Calculated properties

Formula  Space group  Case  Functional  Remark  Result
c-BN  -  Mn substituting for B  hybrid DFT (HSE06)  this method missed its lab check  highest stable defect charge state 2 e; lower limit of the stable charge states -1 e
N on O's site in amorphous In-Ga oxide (In:Ga = 1:5)  -  at an O site originally bonded to Ga at 1.84 Å, Ga at 1.90 Å, Ga at 1.98 Å  hybrid DFT (HSE06)  a learned potential made the glass; not checked against measurements, and a related check on crystals missed; one site in one model; includes a lasting rearrangement of the glass  ΔE for filling V_O with ½N2 (q = +2 → -1, EF = E_CBM, negative if favorable) 0.10 eV
alpha-quartz SiO2  -  defect pair of C substituting for O and an O vacancy defect, μ_tot(q = +1) = 1 μB, μ_tot(q = 0) = 2 μB  DD-r2SCAN  the spin is unsure; a lower electronic state was found; the carrier changes its orbital on the way; such barriers missed their lab check, and real ones can be far lower  Marcus barrier for conduction-band electron capture by the +1 charge state 0.58 eV; hole capture barrier from Marcus theory (initial charge state 0) 0.64 eV
amorphous indium gallium zinc oxide with an atomic ratio of In:Ga:Zn = 2:1:3  -  Zn atom (bonded to 4 O; 3.25 Å from the defect) at an O vacancy (charge +2; the missing O was bonded to 3 In and 1 Zn; nearest metals In at 2.2 Å, Zn at 2.4 Å, In at 2.4 Å, In at 2.5 Å and Zn at 2.8 Å)  LAK on r2SCAN geometries  such values missed their lab check; a learned potential made the glass; the sign means little, as η is near 1  C_Q(⁶⁷Zn) 27.3 MHz
initially clean, unterminated 4H-SiC(11-20) after adsorbing 7.5 nm⁻² of Br  -  reaction Br(g) → Br(surface), surface area of 1.07 nm² per cell  r2SCAN+rVV10  this method missed its lab check on metals  average reaction energy from zero to this coverage -3.07 eV
C  Fd-3m  interstitial As, in the lowest form on its migration path  DD-r2SCAN  a rival form or path lies close; the same calculation in r2SCAN missed its lab check  min eig(Pij), elastic dipole tensor, q = -1, EF − E_VBM = 0 (positive for expansion) 42.7 eV; middle eigenvalue of the elastic dipole tensor, charge state -1, EF at the valence band maximum (positive for lattice expansion) 55.5 eV; P_max(q = -1, EF = E_VBM), largest eigenvalue of the elastic dipole tensor (positive = expansion) 98.1 eV
polar orthorhombic (Pca21) HfO2 with In on 6.25% of the cation sites and compensating vacancies on 1.56% of the O sites  -  (111) film, 0% biaxial strain, Hf30In2O63 SQS cell, homogeneous polarization switching via the tetragonal phase  HSE06 on r2SCAN+rVV10 geometries  -  theoretical bandgap (at the transition state) 5.2 eV
NiSi2  Fm-3m, no. 225  defect pair of an interstitial W atom and a Si vacancy defect, in a hole beside the vacant site  r2SCAN + defect scattering theory  not checked against measurements; the real crystal may never be dilute in its defects  dilute-limit defect resistivity per at.% 31.2 μΩ cm per at.%